{"compound": "TiVO4 (titanium vanadium oxide)", "space_group": "P2_1/c", "method": "r2SCAN+U", "net spin moment [μB per atom]": 0.00}
{"compound": "C14H14N2O6Sn", "space_group": "C2/c", "method": "r2SCAN+rVV10", "effective hole mass parallel to b [m₀]": 17, "hole mass 5° off the ab-plane normal [m₀]": 34}
{"compound": "ordered Hf0.25Zr0.75W2", "space_group": "R3m", "method": "DFT (r2SCAN)", "Im ε_inter at ħω = 0.5 eV": 17, "Im ε_inter at ħω = 0.75 eV": 23, "Im ε_inter at ħω = 1 eV": 30, "Im ε_inter at ħω = 1.25 eV": 31, "Im ε_inter at ħω = 1.5 eV": 33, "Im ε_inter at ħω = 2 eV": 32}
{"compound": "ScCu6Au6", "space_group": "Immm", "method": "DFT (r2SCAN)", "unscreened free-electron (Drude) plasma energy [eV]": 5.23, "smallest principal value of unscreened ħω_p [eV]": 4.58, "quasi-static Q_LSPR (−ε1/ε2) at 633 nm": 0.55, "solar absorptivity of the opaque material [%]": 28, "fraction of daylight transmitted by a 10-nm-thick film [%]": 28, "hyperbolic window width [eV]": 0.00}